First-principles data

Q: What does PBE give for a (100) slab of diantimony tritelluride [Immm] (6.5 Å thick)?
A: The work function is 4.55 eV.
Experiment gives Sb2Te3 (R-3m) a work function of 4.45 eV (bulk material).

Task: estimate the r2SCAN+D3(BJ)-ATM result for the (11-20) surface of ScTe2Sb3Se [R3m] (4.2 Å film).
Answer: work function 4.59 eV

Task: estimate the rigid-ion Morse (force field) result for MgZnSi2O6 [R3].
Answer: Voigt–Reuss–Hill shear modulus 78.39 GPa, aggregate Young's modulus Y (VRH) 207.2 GPa, largest normal-mode wavenumber at the simulation cell's Brillouin-zone center 920.5 cm⁻¹, enthalpy of mixing ΔH_mix from the R-3 end members ZnSiO3 and MgSiO3 0.063 meV/atom, ν (Hill average) 0.322 and speed of sound (longitudinal, polycrystalline) 8.249 km s⁻¹

Q: What does optB88-vdW give for W3S4Se2 [Cm] (remark: doubtful: it includes the strain energy of another functional's geometry)?
A: The formation energy is -0.85 eV atom⁻¹.

Task: estimate the PBEsol result for Mn2CoNiSb2 [R3m].
Answer: electronic DOS in a window of about ±0.4 eV centered on the Fermi energy 0.404 states/eV per atom, near-EF spin polarization 78.20 % and maximum site-projected spin moment 3.393 Bohr magnetons

Task: estimate the PET-OMat-S (machine-learned potential) result for a (100) slab of ZrTiN [Pmn21] (7.8 Å thick).
Answer: surface energy σ 2.08 J/m2

Q: What does LAK give for a sheet of Al5GaSe6?
A: The computed band-gap energy is 2.68 eV.

Q: What does PBEsol give for a (110) slab of bcc elemental iron (11.9 Å thick)?
A: The average distance from each atom to its closest neighbor is 2.416 Å, the slab thickness between the outermost nuclei is 9.873 Å and the separation of the closest pair of atoms is 2.411 Å.

Task: estimate the PBEsol result for ZrSnHf4O12 [I222].
Answer: electron band mass 0.92 m_e

Task: estimate the r2SCAN result for Co4HfZrSi4 [Cmmm].
Answer: electronic DOS in a window of about ±0.4 eV centered on the Fermi energy 0.473 states/eV per atom

Task: estimate the LDA result for a 2D sheet of NbW2S3Se3 [Cm] (2-layer).
Answer: electronic DOS in a window of about ±0.2 eV centered on the Fermi energy 0.399 states/eV per atom

Q: What does PBEsol give for V(Ge)^{0} (site 1 of 2) in SiGe2N4 [P21/m] (28-site supercell)?
A: The maximum site-projected spin moment is 0.682 Bohr magnetons.

Q: What does r2SCAN+D3(BJ) give for a 2D sheet of β-indium(II) selenide (2-layer)?
A: The IP is 5.95 eV.

Q: What does PBE give for a (10-10) slab of HfNbAlC [P-3m1] (13.9 Å thick)?
A: The average distance from each atom to its closest neighbor is 2.355 Å, the slab thickness between the outermost nuclei is 12.64 Å and the separation of the closest pair of atoms is 2.128 Å.

Task: estimate the PBEsol result for a vanadium atom occupying a Mo lattice site in molybdenum dinitride [P63/mmc] (substitution level 1/8).
Answer: substitution energy E_sub -0.41 eV

Q: What does PBE give for the (100) surface of Ru5Ni [Pmn21] (4.1 Å film)?
A: The electronic DOS in a window of about ±0.2 eV centered on the Fermi energy is 1.619 states/eV per atom.

Task: estimate the r2SCAN result for a (010) slab of rhodium monosilicide (thickness t ≈ 9 Å).
Answer: work function 4.58 eV

Q: What does PBE+D2 give for a sheet of InGaS2 [P3m1] (2 layers)?
A: The IP is 6.23 eV.

Q: What does PBE give for the (100) surface of CrTaO4 [Cmmm] (6.5 Å film)?
A: The surface energy σ is 1.27 J/m2.

Q: What does r2SCAN give for Zn(Te)^{0} (2-fold site) in Hg2ZnTe3 [C2] (24-site supercell)?
A: The computed width of the largest electronic gap close to EF is 0.694 eV and the computed HOMO-LUMO energy gap ΔEHL is 0.694 eV.

Task: estimate the PBEsol+D3(BJ) result for Mg(Cd)^{0} in ordered Mg0.5Cd0.5S [P3m1] (36-atom cell, μi = μi(pure element)) (remark: doubtful: it includes the strain energy of another functional's geometry).
Answer: E_form -1.59 eV

Task: estimate the EAM (force field) result for L10 AgAu [P4/mmm].
Answer: incompressibility 137 GPa

Task: estimate the PBEsol result for a (010) slab of Sn2Sb2Te5 [Cm] (12.4 Å thick).
Answer: IP 4.50 eV

Q: What does PET-MAD-S 1.6 (machine-learned potential) give for the (010) surface of Hf2SiSn [P21/m] (3.9 Å film)?
A: The surface energy σ is 1.51 J/m2.

Task: estimate the optB88-vdW result for a (001) slab of dicopper antimonide (roughly 12 Å in thickness, outermost Sb sites occupied by Pb).
Answer: work function 3.95 eV

Task: estimate the LDA result for P(Te) (6-fold site) in InSbSTe2 [R3m] (substitution level 1/14) (remark: doubtful: it includes the strain energy of another functional's geometry).
Answer: substitution energy E_sub 0.92 eV

Task: estimate the MS2 result for the (11-20) surface of Ga2NP [R3m] (3.5 Å film) (remark: doubtful: it includes the strain energy of another functional's geometry).
Answer: surface energy σ 0.54 J/m2

Q: What does LDA give for a (100) slab of yttrium tetraboride [P4/mbm] (7.0 Å thick)?
A: The surface energy σ is 2.83 J/m2.

Q: What does r2SCAN give for a (11-20) slab of ordered AlP0.5As0.5 [R-3m] (16.4 Å thick) (remark: doubtful: it includes the strain energy of another functional's geometry)?
A: The surface energy σ is 0.84 J/m2.

Task: estimate the MACE-MPA-0 (machine-learned potential) result for a neutral Al vacancy in GaAlNP [R3m] (28-atom cell, from the pure elements).
Answer: E_form 3.26 eV

Task: estimate the PBEsol result for a (100) slab of LiBeAs [P4/nmm] (3.7 Å thick).
Answer: CBM depth below vacuum 2.50 eV

Q: What does PBEsol give for TaNbCN [P-6]?
A: The incompressibility is 292 GPa.